DFT results

Task: estimate the LAK on r2SCAN geometries result for an O atom (bonded to 1 In, 1 Ga and 1 Zn; 3.07 Å from the defect) at an O vacancy holding one H (charge +1; as H on metal; the missing O was bonded to 2 In and 1 Zn; nearest metals In at 2.0 Å, In at 2.2 Å, Zn at 2.6 Å, Ga at 3.4 Å and Ga at 3.6 Å) in InGaZnO₄ in the amorphous phase (remark: such values missed their lab check; a learned potential made the glass; includes a lasting rearrangement of the glass).
Answer: quadrupole coupling C_Q of ¹⁷O 4.63 MHz